triclinic CsSe<sub>3</sub> (P-1), under uniaxial strain of +1.6% in the [001] direction
functional: r2SCAN
conduction-band effective mass: 1.06 mₑ

ludlockite Fe<sub>4</sub>PbAs<sub>10</sub>O<sub>22</sub>, +1% (001) biaxial strain
functional: r2SCAN+rVV10
remark: not the ground state; without LO-TO splitting
highest phonon wavenumber at q = 0 (without LO–TO splitting): 804 cm⁻¹

rhombohedral CoPdSi<sub>4</sub> (R-3m)
functional: PBEsol
DOS near E<sub>F</sub> (about ±0.4 eV): 0.231 states/eV per atom

Nb (Im-3m), -0.8% biaxial strain in the (110) plane
functional: MACE-MPA-0 (machine-learned potential)
E<sub>strained</sub> − E<sub>unstrained</sub>: 0.074 meV atom⁻¹
mean in-plane normal stress in the tension-positive convention: -0.099 GPa